DFT results

PET-OMAD-S (machine-learned potential) gives half-Heusler TiCoSb (space group F-43m) (-1% uniaxial strain along [110]) an energy relative to the unstrained cell of 0.914 meV/atom and a uniaxial stress, positive in tension of -1.794 GPa.
r2SCAN predicts that ScAlO3 (space group P21/m, no. 11) (+3% biaxial strain in the (100) plane) has a static permittivity of 10.7.
r2SCAN predicts that Sc3Pd2Cu (space group P4/mmm, no. 123) has a density of states within about 0.2 eV of the Fermi level of 0.621 states/eV per atom.
PBEsol predicts that TiPtAuZn (space group I-4m2) has a Poisson's ratio (Hill average) of 0.437.
SCAN+rVV10 gives Sn3Se4Te2 (space group P-3m1, no. 164) a density of states within about 0.2 eV of the Fermi level of 0.207 states/eV per atom.
PBEsol predicts that BaFeAsO6 (space group P312, no. 149) (remark: not the ground state) has a volume of 13.3 Å³ per atom.
LAK predicts that Zr2SSeTe2 (space group P3m1, no. 156) has a calculated band gap of 0.00 eV.
optB88-vdW predicts that RuSi (space group Cmcm, no. 63) (on the lattice of PtSi) has a density of states within about 0.2 eV of the Fermi level of 1.009 states/eV per atom and a mean Fermi velocity of 3.569 10⁵ m/s.
PET-OMat-S (machine-learned potential) gives SrMgAgSn2 (space group I-4m2) an energy of formation of -0.43 eV per atom.
PBEsol gives CsRbLi4Br6 (space group C2/m) (on the lattice of CsRbLi4Cl6) (remark: without LO-TO splitting) a top optical phonon of 410 cm⁻¹.
PET-MAD-S 1.6 (machine-learned potential) gives CaHAs (space group Pnma, no. 62) (remark: without LO-TO splitting) a top optical phonon of 2114 cm⁻¹.
PET-OMAD-S (machine-learned potential) gives TiRuCN (space group R-3m, no. 166) an energy of formation of -0.38 eV per atom.